1. loss of SiI from adsorbed cyclo[CH(SiI)CHCHCHCH] to give Cp(ads) and SiI(ads) on C49-TiSi2(021) terminated by silicon (cell setting a < c < b): rev-vdW-DF2 Si-C bond length in the transition state (breaking bond) 2.43 Å, ν_imag of the transition state (magnitude, slab frozen) 111 cm^-1, net atomic Bader charges summed over the adsorbate in the transition state -0.63 e, zero-point energy contribution to the forward activation barrier -0.05 eV